Calculated properties

Compound & Symmetry & Functional & v$_{t}$ (polycrystal) [km s⁻¹] & Θ$_{D}$ (elastic) [K] \\
\hline
Ir$_{4}$Sn$_{3}$Pb & Imm2, #44 & MACE-MPA-0 (machine-learned potential) & 1.982 & 242.8 \\
Hf$_{5}$TiTe$_{6}$ & P-62m, #189 & PET-OMat-S (machine-learned potential) & 2.512 & 290.5 \\
HfZr3Ru4Co16 & P-43m & PET-OMat-S (machine-learned potential) & 2.672 & 380.1 \\
Zn$_{5}$Cd$_{3}$S$_{2}$Se$_{4}$Te$_{2}$ & Cm, #8 & Stillinger-Weber (force field) & 2.464 & 279.1 \\
ZnCdHg$_{6}$Te$_{8}$ & Pm, #6 & PET-MAD-S 1.6 (machine-learned potential) & 1.374 & 141.2 \\
Y3Fe2B2N3 & I4/mmm & PBEsol & 4.317 & 627.0 \\
LiGaSeS & I212121 & PET-MAD-S 1.6+D3(BJ) (machine-learned potential) & 2.445 & 293.5 \\
Cd$_{4}$HgS$_{2}$Te$_{2}$Se & Cm, #8 & Stillinger-Weber (force field) & 2.062 & 223.2 \\
Mg3Zr2TaZn3Sn3 & P-1 & PET-MAD-S 1.6 (machine-learned potential) & 2.495 & 308.9 \\
La$_{2}$Fe$_{3}$CoAs$_{2}$N$_{2}$ & Cm, #8 & MACE-MPA-0 (machine-learned potential) & 2.586 & 352.3 \\
Cs$_{3}$K$_{3}$TeS$_{2}$Se$_{3}$ & R3, #146 & PBEsol & 1.455 & 143.4 \\
TaV$_{3}$Co$_{2}$ & Fmm2, #42 & MACE-MPA-0 (machine-learned potential) & 2.007 & 284.7 \\